DFT results

MACE-MPA-0 (machine-learned potential) gives GaNb₄O₈ (F4̄3m) an isotropic shear modulus μ (Hill approximation) of 58.31 GPa, a Hill Young's modulus EH of 156.9 GPa, a C11 of 250.1 GPa, a C12 of 128.7 GPa, a C44 of 56.75 GPa and a ν (Hill average) of 0.345.
MACE-MPA-0 (machine-learned potential) predicts that As₂AuNa₅ (R3̄m) has an isotropic shear modulus μ (Hill approximation) of 9.95 GPa, a Hill Young's modulus EH of 26.98 GPa, a C11 of 54.58 GPa, a C12 of 27.16 GPa, a C13 of 12.87 GPa and a C33 of 66.04 GPa.
PET-OMAD-S (machine-learned potential) predicts that Be₃CdCu₃S₇ (R3m) has an isotropic shear modulus μ (Hill approximation) of 26.96 GPa, a Hill Young's modulus EH of 73.04 GPa, a C11 of 116.3 GPa, a C12 of 57.35 GPa, a C13 of 65.06 GPa and a C33 of 154.2 GPa.
PET-OMat-S (machine-learned potential) predicts that CoNiSc₂Zn₂ (Pmna) has an isotropic shear modulus μ (Hill approximation) of 43.84 GPa, a Hill Young's modulus EH of 116.2 GPa, a maximum phonon frequency at Γ (simulation cell) of 303.2 cm⁻¹, a ΔE vs. Pmma order of -1.067 meV atom⁻¹, a ν (Hill average) of 0.326 and a polycrystalline P-wave velocity of 5.232 km s⁻¹.